Simulation summary

rhombohedral Mn7S2Te5 (R3m)
functional: MACE-MPA-0 (machine-learned potential)
isotropic shear modulus μ (Hill approximation): 14.39 GPa
E_VRH: 38.03 GPa
second-order elastic constant C11: 55.52 GPa
second-order elastic constant C12: 24.80 GPa
second-order elastic constant C13: 22.76 GPa
second-order elastic constant C33: 68.19 GPa